Crystal  System  Functional  Remark  Result
bare Ta(110)  ordered monolayer of the amine C4H11N (R-NH2 → RNH2*, R = butyl), 4.35 molecules per nm², 1 per cell  optB88-vdW on rev-vdW-DF2 geometries  this kind of calculation missed its lab check; such changes were mostly too negative; noisy by about 0.05 eV  work function difference (coated minus uncoated) -2.77 eV
(111)-oriented silicon passivated with one hydrogen atom on each topmost atom  ordered monolayer of the alkene C8H7F9 (Si-H* + R-CH=CH2 → Si-CH2CH2R*, R = 1H,1H,2H,2H-perfluorohexyl), coverage 2.61 molecules nm⁻², 1 per surface cell  rev-vdW-DF2  this kind of calculation missed its lab check; such changes were mostly too negative  work function change upon coating (vacuum level shift, no band bending) 0.00 eV
clean (1̄11) surface of monoclinic ZrO₂  ordered monolayer of the phosphonic acid C11H23O3P (R-PO(OH)2 → RPO3H* + H*, R = undec-10-enyl, H* on a surface anion), coverage 4.51 molecules nm⁻², 2 per surface cell  r²SCAN+rVV10 on rev-vdW-DF2 geometries  this kind of calculation missed its lab check; such changes were mostly too negative; a proton has passed between the heads, so the equation gives their average form  work function change upon coating (vacuum level shift, no band bending) -0.71 eV
bare NiAl(110)  ordered monolayer of the phosphonic acid C12H27O3P (R-PO(OH)2 → RPO3* + H2, R = dodecyl), 4.33 molecules per nm², 1 per cell  optB88-vdW on rev-vdW-DF2 geometries  this kind of calculation missed its lab check; such changes were mostly too negative; noisy by about 0.05 eV  work function difference (coated minus uncoated) -2.03 eV
diamond(111) with each outermost C atom bearing one H  ordered monolayer of the alkyne C20H38 (C-H* + R-C≡CH → C-CH=CHR*, R = octadecyl), coverage 3.65 molecules nm⁻², 1 per surface cell  r²SCAN+rVV10 on rev-vdW-DF2 geometries  this kind of calculation missed its lab check; such changes were mostly too negative  work function change upon coating (vacuum level shift, no band bending) -0.43 eV
bare WC(0001), ending in W  ordered monolayer of the carboxylic acid C7H6O2 (R-COOH → RCOO* + ½ H2, R = phenyl), coverage 4.55 molecules nm⁻², 2 per surface cell  optB88-vdW on rev-vdW-DF2 geometries  this kind of calculation missed its lab check; such changes were mostly too negative; noisy by about 0.05 eV  work function difference (coated minus uncoated) -1.82 eV
bare wurtzite ZnO(101̄0)  ordered monolayer of the carboxylic acid C9H18O2 (R-COOH → RCOO* + H*, R = octyl, H* on a surface anion), coverage 3.98 molecules nm⁻², 2 per surface cell  rev-vdW-DF2  this kind of calculation missed its lab check; such changes were mostly too negative  work function change upon coating (vacuum level shift, no band bending) -0.69 eV
clean β-Ga₂O₃(010) slab  ordered monolayer of the thiol C10H5F17S (R-SH → RS* + H*, R = 1H,1H,2H,2H-perfluorodecyl, H* on a surface anion), coverage 2.91 molecules nm⁻², 2 per surface cell  r²SCAN+rVV10 on rev-vdW-DF2 geometries  this kind of calculation missed its lab check; such changes were mostly too negative  work function change upon coating (vacuum level shift, no band bending) 0.03 eV
bare (101̄0) surface of GaN  ordered monolayer of the carboxylic acid C8H8O2 (R-COOH → RCOO* + H*, R = benzyl, H* on a surface anion), coverage 4.06 molecules nm⁻², 2 per surface cell  BEEF-vdW on rev-vdW-DF2 geometries  this kind of calculation missed its lab check; such changes were mostly too negative  work function change upon coating (vacuum level shift, no band bending) -0.67 eV
clean Ag(111)  ordered monolayer of the thiol C7H8S (R-SH → RS* + ½ H2, R = benzyl), coverage 4.63 molecules nm⁻², 2 per surface cell  r²SCAN+rVV10 on rev-vdW-DF2 geometries  this kind of calculation missed its lab check; without the metal adatoms that real thiolates bind; such changes were mostly too negative  work function difference (coated minus uncoated) -0.58 eV
clean Re(0001)  ordered monolayer of the carboxylic acid C11H5F17O2 (R-COOH → RCOO* + ½ H2, R = 1H,1H,2H,2H-perfluorodecyl), coverage 3.05 molecules nm⁻², 1 per surface cell  r²SCAN+rVV10 on rev-vdW-DF2 geometries  this kind of calculation missed its lab check; such changes were mostly too negative  work function difference (coated minus uncoated) 0.09 eV
clean Ru(0001)  ordered monolayer of the phosphonic acid C6H2F5O3P (R-PO(OH)2 → RPO3H* + ½ H2, R = pentafluorophenyl), coverage 3.97 molecules nm⁻², 2 per surface cell  BEEF-vdW on rev-vdW-DF2 geometries  this kind of calculation missed its lab check; such changes were mostly too negative  work function difference (coated minus uncoated) -0.51 eV